a-SiO2 (4.1 OH/nm²), tetrakis(dimethylamido)hafnium adsorbed on a full inhibitor layer of dichlorodimethylsilane (bound by SiMe2Cl2 + H* → SiC2H6Cl* + HCl; 2.8 per nm²), less one molecule per cell,, 1.45 nm² cell
functional: transition-state theory on HSE06-D3(BJ)//r2SCAN+rVV10
remark: not checked against measurements; one patch of a glass that a learned potential made; the slab has a lower form; with estimated vibrations
Arrhenius activation energy of molecular desorption (250 °C): 0.80 eV
log10 of the rate constant of molecular desorption in s⁻¹ (150 °C): 9.6
log10 of the rate constant of molecular desorption in s⁻¹ (250 °C): 11.4
log10 of the rate constant of molecular desorption in s⁻¹ (350 °C): 12.6

amorphous Si3N4 with 4.3 NH2 and 4.3 NH per nm², tricarbonyl(1,3-cyclohexadiene)ruthenium adsorbed on a full inhibitor layer of acetic acid (bound by AcOH + NH2* → C2H3O2* + NH3; 4.3 per nm²), less one molecule per cell,, 1.16 nm² cell
functional: transition-state theory on rev-vdW-DF2//r2SCAN+rVV10
remark: not checked against measurements; one patch of a glass that a learned potential made; the slab has a lower form; with estimated vibrations
Arrhenius activation energy of molecular desorption (250 °C): 0.53 eV
log10 of the rate constant of molecular desorption in s⁻¹ (150 °C): 11.7
log10 of the rate constant of molecular desorption in s⁻¹ (250 °C): 13.0